Simulation summary

hybrid DFT (HSE06) run on HfO2 (space group Pca21), Ta on Hf's site next to Y on Hf's site, charge +1, spin 1/2, about C1 symmetry, nucleus: Ta with 7 O at 1.92 to 2.25 Å, part of the defect, 4.84 Å from the atom with the most spin (remark: transition-metal guests' couplings missed their lab check; the PAW potential made test molecules' isotropic parts too large; the electron may be partly the host's own; the isotropic part lacks core polarization; in a test radical the isotropic part was over 25% off the all-electron value) finished: A_iso(¹⁸¹Ta) = 0.30 MHz